Calculated properties

RhTi$_{2}$ (space group I4/mmm), -3.6% biaxial (001) strain at constant perpendicular cell length / HISS / avg. Fermi velocity v$_{F}$: 6.198 10⁵ m/s / E$_{strain}$: 62.09 meV atom⁻¹ / direction-averaged in-plane stress σ$_{ip}$ (positive for tension): -20.16 GPa
In₂AlGaS₄ (space group I4̄2m), with the lattice vectors of In₂AlGaSe₄ / HSE / lowest Γ-point phonon frequency excluding acoustic modes (imaginary reported as negative): -39.53 1/cm
Zn$_{2}$CdSe$_{3}$ (space group Cc) / MS-B86bl (remark: doubtful: it includes the strain energy of another functional's geometry) / formation energy per atom: -0.60 eV atom⁻¹
KTlGeCl6 (space group F-43m) / HSE / average volume per atom: 27.5 A^3/atom